{"compound": "the reaction Ir(CH2CHCH2)(CO)3* + O* → Ir(CH2CHCH2)(CO)2* + CO2* on Ir(211)", "method": "harmonic transition-state theory on rev-vdW-DF2", "remark": "this method missed its lab check on barriers", "log10 of the forward rate constant in s⁻¹ at 200 °C, per site at unit coverages": 4.5, "log10 of the forward rate constant in s⁻¹ at 300 °C, per site at unit coverages": 5.8, "log10 of the forward rate constant in s⁻¹ at 400 °C, per site at unit coverages": 6.8, "log10 of the backward rate constant in site⁻¹ s⁻¹ at 300 °C and unit coverages": -5.1}
{"compound": "the reaction Rh(CH2CHCHCH2)(Cp)* → Rh(CH2CHCHCH)(Cp)* + H* on Rh(111) precovered with 1.9 (Cp) per nm²", "system": "1.57 nm² cell", "method": "harmonic transition-state theory on RPBE//rev-vdW-DF2", "remark": "an adsorbate's ring lies on the surface, and has nearly left its metal; an adsorbed state may be short-lived; may be too fast, as any rise to the separated fragments isn't counted; the reactant is unbound in this method, so this means little", "log10 k_f(200 °C) in s⁻¹": 6.1, "log10 k_f(300 °C) in s⁻¹": 7.3, "log10 k_f(400 °C) in s⁻¹": 8.2}
{"compound": "*HCOOH → *COOH + *H on Mo(321) predosed with bromine to 6.3 atoms nm⁻²", "system": "supercell area of 1.11 nm²", "method": "harmonic transition-state theory on r2SCAN+rVV10//rev-vdW-DF2", "remark": "the same calculation in rev-vdW-DF2 missed its lab check on clean surfaces' barriers", "log10 k_f(200 °C) in s⁻¹": 8.3, "log10 k_f(300 °C) in s⁻¹": 9.1, "log10 k_f(400 °C) in s⁻¹": 9.6, "log10 of the backward rate constant in site⁻¹ s⁻¹ at 300 °C and unit coverages": 2.9}